Simulation summary

Na4NpO5 (I4/m), at 300 K by DFT (r2SCAN) → median mean free path of heat carriers 53 nm, v_median of heat-carrying phonons 2.8 km s⁻¹, median relaxation time of heat-carrying phonons 13 ps
SrMnO(BO3) (Pnma), at 600 K by r2SCAN+U → median mean free path of heat carriers 9.5 nm, v_median of heat-carrying phonons 2.8 km s⁻¹, median relaxation time of heat-carrying phonons 2.9 ps
α-Sn (Fd-3m), at 300 K by DFT (r2SCAN) → median mean free path of heat carriers 520 nm, v_median of heat-carrying phonons 1.9 km s⁻¹, median relaxation time of heat-carrying phonons 270 ps
ZnGa2S4 (P-42m), at 600 K by DFT (r2SCAN) → median mean free path of heat carriers 60 nm, v_median of heat-carrying phonons 2.9 km s⁻¹, median relaxation time of heat-carrying phonons 18 ps
CoNiSi4 (P4/mmm), at 600 K by DFT (r2SCAN) → median mean free path of heat carriers 14 nm, v_median of heat-carrying phonons 4.0 km s⁻¹, median relaxation time of heat-carrying phonons 3.6 ps
GaCrSnO6 (P4_2nm), at 300 K by r2SCAN+U → median mean free path of heat carriers 14 nm, v_median of heat-carrying phonons 3.7 km s⁻¹, median relaxation time of heat-carrying phonons 3.7 ps
GdNbO4 (P2/c), at 600 K by DFT (r2SCAN) → median mean free path of heat carriers 12 nm, v_median of heat-carrying phonons 3.0 km s⁻¹, median relaxation time of heat-carrying phonons 3.6 ps
YWN3 (R3c), at 300 K by DFT (r2SCAN) → median mean free path of heat carriers 38 nm, v_median of heat-carrying phonons 3.3 km s⁻¹, median relaxation time of heat-carrying phonons 9.8 ps